Calculated properties

The reaction Se-Se + H2 → Se-H + H-Se of one molecule with one Se-Se bond in amorphous As2Se3 (at one 2.37 Å bond picked for a low transition state, with the attacked Se bonded to 1 Se and 1 As, and the leaving Se to 1 Se and 1 As at an angle of 86° to the bond) was studied in r2SCAN+rVV10 (remark: a learned potential made the glass; other bonds change too), where its zero-point correction to the transition-state energy (relative to the free gas and the empty glass) equals 0.07 eV.

The etch step Cl(g) → Cl (on its neighbour Si), with the surface's Si-Si parted (the first reaction of Cl• near the C-Si back bond of (*Si)2CCl2; once the site has reacted with 1 Cl2; C in place of the reacting Si atom) on (2×1)-reconstructed Si(100) carrying one Cl on every dimer atom (1.18 nm² surface cell) was studied in r2SCAN+rVV10 (remark: includes the strain of a crowded layer; its electronic state is in doubt; the etchant has already bound at the start; the saddle may be that of another motion; without the halogen atom's spin-orbit coupling), where its zero-point correction to the transition-state energy (relative to the separated reactants) equals 0.00 eV.